crystal, method, remark, "substitution energy E_sub (Nb on the Al site, elemental solid reference states) [eV]", "solute segregation energy (zero at the corresponding site 4.4 Å deep, negative where this site is more stable) [eV]"
Al/Ir-terminated IrAl(110) with one outermost Al atom replaced by Nb, BEEF-vdW on rescaled rev-vdW-DF2 geometries, the same calculation in rev-vdW-DF2 missed its lab check on pure metals, 0.96, -0.68